1. Bi2Cu2HfO4Se2 in I4/mmm: r2SCAN shifted to the HSE06 gap refractive index at long wavelengths 3.11, electronic permittivity 9.68, refractive index at 589 nm 3.71, birefringence at long wavelengths 0.002, birefringence at 589 nm 0.118, onset of direct absorption at 1 per μm 1.61 eV
2. SnTe2 in P2_1/m: r2SCAN+rVV10 mean Bader charge (Sn) 0.69 e, mean Bader charge (Te) -0.34 e
3. NaBaSeF in P4/nmm: r2SCAN+rVV10 shifted to the HSE06 gap refractive index at 589 nm (across c) 2.06, refractive index at 589 nm (along c) 2.02
4. Ti8C3N4 in C2/m: r2SCAN volume 10.4 Å³ per atom